r2SCAN meta-GGA predicts that Cs2Pt(CN)4Cl2 (C2/c) has a CBM effective mass of 4.20 m_e.